{"compound": "MgHgS2", "space_group": "Pmc21", "system": "(010) surface, 21.0 Å film", "method": "TASK", "electron affinity χ [eV]": 4.1}
{"compound": "monoclinic MgWO4", "space_group": "C2/c, monoclinic", "system": "two-dimensional (2D) nanosheet, number of layers: 2", "method": "HSEsol", "electron affinity χ [eV]": 4.0}
{"compound": "(001) monoclinic CsAgTeS3 surface", "space_group": "P21/c, monoclinic", "system": "4.1 Å thick", "method": "HSE06", "electron affinity χ [eV]": 3.5}
{"compound": "Li2PbO3", "system": "(010) film, about 14 Å thick, with Zr for the outermost Pb", "method": "r²SCAN", "electron affinity χ [eV]": 4.8}
{"compound": "(100) orthorhombic RbCa2Cl5 surface", "space_group": "Immm, orthorhombic", "system": "4.2 Å thick", "method": "HSE06", "electron affinity χ [eV]": 1.6}
{"compound": "(010) orthorhombic VNbO4 surface", "space_group": "Pbcn, orthorhombic", "system": "5.7 Å thick", "method": "r²SCAN", "electron affinity χ [eV]": 4.7}
{"compound": "(110) orthorhombic LiSb3O4Cl2 surface", "space_group": "Amm2, orthorhombic", "system": "5.6 Å thick", "method": "r²SCAN", "remark": "doubtful: the cell's symmetry or starting geometry may have kept it from a lower structure", "electron affinity χ [eV]": 2.9}
{"compound": "(010) orthorhombic ZnGaSnSb3 surface", "space_group": "Imm2, orthorhombic", "system": "8.9 Å thick", "method": "LDA", "electron affinity χ [eV]": 4.5}
{"compound": "FePSe", "space_group": "P21/c", "system": "(001) surface, 10.6 Å film", "method": "HSE06", "electron affinity χ [eV]": 4.6}
{"compound": "Ag2CdSiS3Te", "space_group": "Cm", "system": "(010) surface, 15.7 Å film", "method": "r²SCAN", "electron affinity χ [eV]": 4.2}
{"compound": "(11-20) hexagonal RbNiBr3 surface", "space_group": "P63/mmc, hexagonal", "system": "14.5 Å thick", "method": "HSE06", "remark": "not the ground state", "electron affinity χ [eV]": 3.6}
{"compound": "Pb2CdS3", "space_group": "Imm2", "system": "(100) surface, 10.6 Å film", "method": "r²SCAN", "electron affinity χ [eV]": 4.1}